First-principles data

Hf(NMe2)4 adsorbed on bare rutile GeO2(110), non-dissociative adsorption, θ = 0.93 nm⁻² by r²SCAN+rVV10 (remark: not checked against measurements; depends on the slab's thickness; at best metastable, as a reacted form is lower in r2SCAN+rVV10) → adsorption energy (negative if bound) -2.50 eV
OH-functionalized amorphous SiO₂ (4.1 groups/nm²), reaction O-H* + Zr(NMe2)4 → O-Zr(NMe2)3* + HNMe2 (first ligand exchange), 1.45 nm² supercell by RPBE//r²SCAN+rVV10 (remark: not checked against measurements; one patch of a glass that a learned potential made; other bonds change too) → ΔE_rxn (separated reactants → separated products) -0.30 eV, ΔE (separated reactants → adsorbed products, before desorption) -0.40 eV, desorption energy of the gaseous byproduct 0.10 eV
OH⁻-induced rupture of the Si–Si bond in the model silicon cluster Si(OH)₃-Si(OH)₃ in water, plus 3 explicit H2O, etchant conc. 1 M, proceeding associatively by ωB97M-V/SMD//B3LYP-D4 (remark: this method missed its lab check; B3LYP-D4 and ωB97M-V disagree, so the saddle may be misplaced) → gas-phase electronic contribution to the activation free energy at 25 °C 28.6 kJ/mol, solvation part of ΔG_act (continuum model, T = 25 °C) 20.9 kJ/mol, zero-point correction to the Gibbs free energy barrier at 25 °C -2.6 kJ/mol, thermal enthalpy contribution to ΔG‡ at 25 °C -0.1 kJ/mol, entropic barrier −TΔS‡ at 25 °C 0.3 kJ/mol
Si(100)-(2×1), with one Cl on each dimer atom, etch step ClF(g) → Cl (on the site's neighbour Si and a further Si) + F (on the site's own Si), with the surface's Si-Si parted, and Si-Cl formed (the first reaction of ClF near the Si-Si dimer bond of (*Si)2(*SiCl)SiCl), 1.18 nm² cell by r²SCAN+rVV10 (remark: a state is metallic, and so sensitive to the k-mesh; its k-points omit Γ, so the gap may be too wide) → calculated band gap of the thin slab at the transition state, including surface states 0.00 eV
an extra Ni atom in amorphous SnO2, charge +3, mean over cells by r²SCAN (remark: a learned potential made the glass) → Bader atomic charge of Ni at the migration starting point 1.44 e, net magnetic moment (spin) before the hop 1 μ_B, first-neighbor distance of Ni at the starting point of the migration path 1.83 Å, host strain energy at the start of the migration path 3.94 eV
initially bare β-Si3N4(10-10), then modified (added HF: 0.8 per nm²), recoil ejection of NH from the surface, whole NH group kicked along the outward surface normal, 2 N–Si bonds to the surface, group's N atom 2.06 Å below the topmost atom, 1.32 nm² cell, 0 K by r²SCAN (remark: not checked against measurements) → neutral NH removal energy at frozen geometry 7.03 eV
diffusion of silicon in bulk ruthenium by PBEsol (remark: the same calculation in r2SCAN missed its lab check) → migration energy of the Si–vacancy pair on Ru sites 1.89 eV
h-BN (P63/mmc), Be on B's site next to Si on B's site, at the measured lattice, charge 0, atom: N with 1 B at 1.40 Å, 1 Be at 1.56 Å and 1 Si at 1.62 Å, 1.6 Å from the defect by r²SCAN ΔSCF (remark: such values missed their lab check) → N 1s core-level binding energy shift from the defect-free crystal -1.39 eV, initial-state component of the nitrogen 1s XPS chemical shift, referenced to the defect-free host -1.35 eV, final-state term of the N 1s CLS (referenced to the defect-free bulk) -0.04 eV
the gas-phase dissociative electron attachment e⁻ + GaH2(hmds) → GaH(hmds) + H⁻, hmds: bis(trimethylsilyl)amido by B2GP-PLYP-D3(BJ)//ωB97X-D3(BJ) (remark: not checked against measurements) → thermochemical threshold at 0 K 2.80 eV
monoclinic arsenic selenide (P2₁/c, no. 14), substitutional Gd impurity at the As site, site 4e (3 × Se at mean 2.42 Å), chemical potentials Δμ(Gd) = 0 eV and Δμ(As) = 0 eV referenced to the elements by r²SCAN+rVV10 with HSE06 band edges (remark: not converged with the cell's size; the guest's 4f shell is frozen; not checked against measurements) → formation energy in the +2 charge state with the Fermi level at the valence band maximum -4.66 eV, formation energy in the +1 charge state with the Fermi level at the valence band maximum -4.12 eV, formation energy in the 0 charge state with the Fermi level at the valence band maximum -3.98 eV, midgap formation energy -3.98 eV
rock-salt magnesium oxide, defect pair of a substitutional F impurity at the O site and a substitutional Ti impurity at the Mg site, charge +1, spin 1, about C4v symmetry, nucleus: Ti with 5 O at 2.13 to 2.16 Å and 1 F at 2.24 Å, part of the defect and with the most spin by PBEsol on HSE06 geometries (remark: transition-metal guests' couplings missed their lab check; much of the isotropic part may be the PAW potential's error; the orbital term is left out, and may be large) → isotropic hyperfine parameter a for ⁴⁷Ti 31.8 MHz
diffusion of the pair of substitutional Ti and a vacancy on Al sites along the Σ5 (210)[001] symmetric tilt grain boundary in L12 Al3Sc by PBEsol (remark: not checked against measurements; not relaxed in its magnetic state) → energy of the defect at the boundary minus that of the same defect in bulk Al₃Sc -1.26 eV